Computed values

Within r2SCAN+U, alpha-BaV2(P2O7)2 is found to have an elastic constant C46 of 11.4 GPa.

CrAu5 [No. 12] was studied in r2SCAN meta-GGA, where its elastic constant C11 equals 198 GPa, its elastic constant C12 equals 126 GPa, its elastic constant C13 equals 111 GPa, its elastic constant C22 equals 187 GPa, its elastic constant C23 equals 121 GPa and its elastic constant C33 equals 200 GPa.

Within r2SCAN meta-GGA, Nb3Mo2Ir [No. 65] is found to have an elastic constant C44 of 83.3 GPa, an elastic constant C55 of 86.1 GPa and an elastic constant C66 of 153 GPa.

BaLa2IrO6(O2) [No. 10] was studied in r2SCAN meta-GGA, where its elastic constant C46 equals -9.6 GPa.

Within r2SCAN meta-GGA, Sr2Ni3CuGe2 [No. 156] is found to have an elastic constant C11 of 186 GPa, an elastic constant C12 of 70.9 GPa, an elastic constant C13 of 23.4 GPa, an elastic constant C33 of 117 GPa, an elastic constant C44 of 16.3 GPa and an elastic constant C14 of 0.3 GPa.

Ti4Nb5In2 [No. 12] was studied in r2SCAN meta-GGA, where its elastic constant C46 equals -1.1 GPa.

Within r2SCAN meta-GGA, KSr2TaO5 [No. 71] is found to have an elastic constant C44 of 53.6 GPa, an elastic constant C55 of 58.2 GPa and an elastic constant C66 of 22.6 GPa.

HfTiRh2 [No. 123] was studied in r2SCAN meta-GGA, where its elastic constant C11 equals 245 GPa, its elastic constant C12 equals 151 GPa, its elastic constant C13 equals 178 GPa, its elastic constant C33 equals 249 GPa, its elastic constant C44 equals 51.6 GPa and its elastic constant C66 equals 40.7 GPa.

Ag2InSe2S [No. 9] was studied in r2SCAN+rVV10, where its elastic constant C46 equals -3.7 GPa.

ScIn2 [No. 141] was studied in r2SCAN meta-GGA, where its elastic constant C11 equals 112 GPa, its elastic constant C12 equals 47.3 GPa, its elastic constant C13 equals 47.7 GPa, its elastic constant C33 equals 106 GPa, its elastic constant C44 equals 38.5 GPa and its elastic constant C66 equals 49.6 GPa.

Within r2SCAN meta-GGA, LaYIr2Al [No. 44] is found to have an elastic constant C44 of 20.5 GPa, an elastic constant C55 of 26.7 GPa and an elastic constant C66 of 47.0 GPa.

ZnGa2TeS3 [No. 1] was studied in r2SCAN meta-GGA, where its elastic constant C44 equals 40.8 GPa, its elastic constant C55 equals 40.0 GPa, its elastic constant C66 equals 39.1 GPa, its elastic constant C14 equals 1.9 GPa, its elastic constant C15 equals -6.4 GPa and its elastic constant C16 equals 3.9 GPa.